Task: estimate the HSE06 result for AlRu4Ta3 (P4/mmm, tetragonal).
Answer: computed bandgap 0.00 eV

Q: What does PBEsol+D3(BJ) give for a neutral magnesium vacancy (site 2 of 2) in CdMg2TeO6 (R3, rhombohedral) (vs. pure elements, 40 atoms/cell) (remark: doubtful: it includes the strain energy of another functional's geometry)?
A: The ΔEf is 9.25 eV.

Q: What does HSE06 give for a cadmium atom occupying a mercury lattice site in ordered Mg0.5Hg0.5SiP2 (I-4, tetragonal) (1 out of 5)?
A: The computed largest gap near EF is 2.198 eV and the computed HOMO-LUMO energy gap ΔEHL is 2.198 eV.

Task: estimate the rev-vdW-DF2 result for a platinum atom occupying a magnesium lattice site in ilmenite-type MgSiO3 (1 out of 8) (remark: doubtful: it includes the strain energy of another functional's geometry).
Answer: substitution energy 8.36 eV